| Formula | Space group | System | measured | Functional | Remark | Result |
|---|---|---|---|---|---|---|
| copper zinc tin sulphide | Ama2, no. 40 | +2.4% strain along [100], no Poisson relaxation | unstrained Cu2ZnSnS4 (I-4): refractive index 1.912 (at 193.7 nm, 300 K, spectroscopic ellipsometry) | DFT (PBEsol) | - | R(589 nm) 24.75 %; RI at 589 nm 2.747; extinction coefficient k at 589 nm 0.750; RI at 193 nm 2.089; extinction coefficient k at 193 nm 2.095 |
| cubic indium mononitride | - | 15 GPa | InN (zincblende, F-43m) at ambient pressure: band gap 0.61 eV (direct) | HSE06 hybrid DFT | - | computed band gap 0.84 eV |
| Sc5Bi4Se | I4/mmm | - | - | SevenNet-0 (machine-learned potential) | - | isotropic shear modulus μ (Hill approximation) 18.08 GPa; VRH Young's modulus 49.39 GPa; elastic stiffness coefficient c11 81.65 GPa; elastic stiffness coefficient c12 67.16 GPa; elastic stiffness coefficient c13 38.44 GPa; elastic stiffness coefficient c33 99.88 GPa |
| CrCu2GeSe4 | I-42m, no. 121 | - | - | PET-OMat-S (machine-learned potential) | - | bulk modulus K 58 GPa |
| ordered Mg0.25Zn0.75S0.5Te0.5 | R3m, no. 160 | - | - | PET-MAD-S 1.6 (machine-learned potential) | - | isotropic shear modulus μ (Hill approximation) 22.34 GPa; VRH Young's modulus 58.74 GPa; elastic stiffness coefficient c11 88.16 GPa; elastic stiffness coefficient c12 34.01 GPa; elastic stiffness coefficient c13 31.01 GPa; elastic stiffness coefficient c33 108.3 GPa |
| NbS3Se3Sn2 | R3, no. 146 | 6 GPa | - | r2SCAN meta-GGA | - | computed band gap 0.00 eV |
| Sc8Ru2ZnCu | I4/mmm | - | - | r2SCAN meta-GGA | doubtful: it includes the strain energy of another functional's geometry | ΔEf -0.34 eV/atom |
| EuFe10Os2 | Immm, no. 71 | - | - | PBE+U | - | average volume per atom 13.4 Å³ per atom |
| Al6AsN5 | P31m | - | - | HSE06 hybrid DFT | doubtful | direction-averaged hole mass mh (harmonic mean) 1.588 m_0 |
| Co2InMnN | P4/mmm, no. 123 | +1.6% strain along [001], no Poisson relaxation | - | r2SCAN meta-GGA | - | net magnetization 1.06 μB/atom |
| Au8Bi2Sb | C2/m, no. 12 | - | - | MS1 | - | computed band gap 0.00 eV |
| C6H13ClN2 | Cmc21, no. 36 | 3 GPa | - | HSE06+D3(BJ) | without LO-TO splitting | top zone-centre optical mode 3231 cm-1 |
| AsInSn | I4mm, no. 107 | - | - | PET-OMat-S (machine-learned potential) | - | average volume per atom 26.3 Å³ per atom |
| Al2SSe2 | Cc, no. 9 | +1% strain along [001], no Poisson relaxation | - | HSE06 hybrid DFT | - | computed minimum direct band gap 3.680 eV; direction-averaged hole mass mh (harmonic mean) 1.626 m_0; ΔE vs. the undeformed cell 0.580 meV atom⁻¹; applied uniaxial stress (σ > 0 for tension) 0.814 GPa |
| C10H10Cl2HgN6O2 | P-1 | at 4.5 GPa | - | rVV10 | - | lowest q = 0 optical phonon frequency ν_opt (minus sign if imaginary) 23.96 cm-1 |
| CoNi5Pt6 | Immm, no. 71 | - | - | EAM (force field) | - | isotropic shear modulus μ (Hill approximation) 58.07 GPa; VRH Young's modulus 159.9 GPa; νH 0.377; longitudinal wave speed cL in a polycrystal 4.206 km/s; polycrystalline transverse sound velocity 1.867 km/s; θD from elastic constants 269.2 K |
| Fr2KI3 | P-3m1 | P3m1 order with 33% unlike pairs | - | DFT (PBEsol) | - | energy relative to the P-3m1 ordering with 33% unlike pairs -0.009 meV atom⁻¹ |
| AgIn | P4mm, no. 99 | Cmm2 symmetry before relaxation | - | DFT (PBEsol) | - | density of states within about 0.2 eV of the Fermi energy 0.385 states/eV per atom; E − E(P4mm) -2.00 meV atom⁻¹ |
| Fe7Sn7F34 | C2/m | - | - | PBEsol0 | not the ground state | average volume per atom 14.0 Å³ per atom |
| PoPBr | P3m1 | - | - | RPA@r2SCAN | - | ΔEf -0.09 eV/atom |
| NiPt2 | C2/m, no. 12 | - | - | r2SCAN meta-GGA | - | average volume per atom 14.0 Å³ per atom |
| C10H10Au2Cl2N2O2 | P-1, no. 2 | - | - | DFT-LDA | - | computed band gap 2.13 eV |
| AlPt2Ti | P4/mmm, no. 123 | - | - | DFT (PBEsol) | doubtful: differences from other cells or methods may come from unequal k-meshes, smearings or other settings | isotropic shear modulus μ (Hill approximation) 80.30 GPa; VRH Young's modulus 213.8 GPa; elastic stiffness coefficient c11 298.3 GPa; elastic stiffness coefficient c12 142.1 GPa; elastic stiffness coefficient c13 185.5 GPa; elastic stiffness coefficient c33 284.3 GPa |
| Au2InTi3 | P4/mmm, no. 123 | 8 GPa | - | DFT (PBEsol) | - | density of states within about 0.2 eV of the Fermi energy 1.103 states/eV per atom |
| Fe3Ti2W | P4/mmm, no. 123 | - | - | vdW-DF-cx | - | density of states within about 0.2 eV of the Fermi energy 0.744 states/eV per atom; spin polarization near the Fermi level 62.22 %; largest local magnetic moment (spin contribution) 1.106 μ_B |
| NdPd2Sn2 | I4/mmm, no. 139 | - | - | HSEsol | - | computed band gap 0.00 eV |
| NTlZr2 MAX phase | - | - | - | SevenNet-0 (machine-learned potential) | - | ΔEf -0.98 eV/atom |
| C16H6S6 | C2/c, no. 15 | 3 GPa | - | DFT-LDA | - | CBM effective mass 2.03 m_0 |
| AlCu5Ir | R3m, no. 160 | - | - | PET-OMAD-S (machine-learned potential) | without LO-TO splitting | top zone-centre optical mode 319 cm-1 |
| Hf7Si | I4/mmm, no. 139 | - | - | r2SCAN meta-GGA | doubtful: two programs disagree under PBEsol | extinction coefficient k at 589 nm 3.137 |
| SiW | P4/nmm, no. 129 | - | - | rVV10 | - | ΔEf -0.15 eV/atom |
| C18H16S2 | P21/c | at 3 GPa | - | r2SCAN+D3(BJ) | - | lattice parameter a 11.84 angstrom; density 1.627 g/cm3; mean nearest-neighbour distance 1.187 angstrom; shortest H–X distance (X in the first shell) 1.077 angstrom; largest H–ligand distance in the first coordination shell 1.096 angstrom; volume change -13.87 % |